compound & symmetry & system & theory & remark & activation energy of diffusion at a fixed vacancy concentration [eV] \\
\hline
Al3Nb & I4/mmm & vacancy-mediated Zn diffusion, Al-site substitutional–vacancy pair, vacancy also on the Al site & r²SCAN & this method missed its lab check & 1.29 \\
TiN & Fm-3m & vacancy-mediated Cd diffusion, N-site substitutional–vacancy pair, vacancy also on the N site & r²SCAN & this method missed its lab check & 3.26 \\
Mo2C & Pbcn & Cr migration by the vacancy mechanism, on Mo's site, paired with a vacancy of Mo, axes a < c < b & RPBE on r2SCAN geometries & the same calculation in r2SCAN missed its lab check & 2.46 \\
Ta2AlC & P63/mmc & Pt migration by the vacancy mechanism, on Al's site, paired with a vacancy of Al & PBEsol on r2SCAN geometries & the same calculation in r2SCAN missed its lab check & 0.76 \\
NbC & Fm-3m & In migration by the vacancy mechanism, on C's site, paired with a vacancy of C & r²SCAN & this method missed its lab check & 2.80 \\
AlOs & Pm-3m & vacancy-mediated Y diffusion, Os-site substitutional–vacancy pair, vacancy also on the Os site & PBEsol on r2SCAN geometries & the same calculation in r2SCAN missed its lab check; an upper bound & 2.69 \\
W2C & P-31m & Rh migration by the vacancy mechanism, on W's site, paired with a vacancy of W & PBEsol on r2SCAN geometries & the same calculation in r2SCAN missed its lab check & 2.65 \\
Mo3Si & Pm-3n & vacancy-mediated Pd diffusion, Mo-site substitutional–vacancy pair, vacancy also on the Mo site & optB86b-vdW on r2SCAN geometries & the same calculation in r2SCAN missed its lab check; an upper bound & 1.80 \\